First-principles data

| compound | symmetry | system | method | remark | computed smallest direct gap [eV] | experiment |
|---|---|---|---|---|---|---|
| monoclinic Mo₃S₄Se₂ | Cm, monoclinic | P = 2 GPa | GW (G₀W₀@HSE06) | - | 1.690 | - |
| monoclinic Fr₄NaAg₃S₄ | C2/m, monoclinic | P = 4 GPa | HSE06 hybrid DFT | - | 3.099 | - |
| Ga2PAs | Cm | +3% biaxial strain in the (010) plane, other dimensions held | evGW0@r2SCAN | - | 1.623 | GaP0.5As0.5 (alloy, F-43m): smallest direct gap = 2.04 eV (polycrystal, 1e+17 carriers per cm³, 300 K, electroreflectance) |
| orthorhombic Sr₂SnSb₂ | Cmc2₁, orthorhombic | - | v2-sregTM | doubtful: the gap is so narrow that the bands may be crossed or inverted | 0.562 | - |
| tetragonal Sr₃Lu₂O₅Te | P4/mmm, tetragonal | - | r2SCAN0 | - | 4.289 | - |
| tetragonal CaIn₂Te₄ | I422, tetragonal | - | r2SCAN meta-GGA | - | 1.230 | - |
| triclinic LiSeO₄ | P1̄, triclinic | - | WC | - | 2.909 | - |
| BaPb3O4 | Cmmm | - | HSE12 | - | 1.095 | - |